At the DFT (r2SCAN) level, orthorhombic Zr3AlB4 (#47) shows an intraband plasma frequency of 3.53 eV, a root mean square (RMS) electron velocity on the Fermi surface of 4.78 ×10⁵ m/s, an interconnect figure of merit ρλ of 20.0 ×10⁻¹⁶ Ω m², a smallest intraband plasma frequency of 3.01 eV, a Drude plasma energy (maximum over directions) of 3.88 eV and a best-axis ρλ of 16.3 ×10⁻¹⁶ Ω m².